First-principles data

Q: What does scalar-relativistic CCSD(T) give for a pair of neutral Rb and La atoms in vacuum (lowest electronic state found, head-on collision, by centre-of-mass energy) (remark: not checked against measurements)?
A: The turning-point distance for a collision energy of 1000 eV is 0.701 Å and the turning-point distance for a collision energy of 3000 eV is 0.4961 Å.

Task: estimate the scalar-relativistic LDA result for a pair of neutral Na and Hf atoms in vacuum (lowest electronic state found, head-on collision, by centre-of-mass energy) (remark: not checked against measurements).
Answer: turning-point distance for a collision energy of 300 eV 0.732 Å, turning-point distance for a collision energy of 1000 eV 0.521 Å and turning-point distance for a collision energy of 3000 eV 0.3583 Å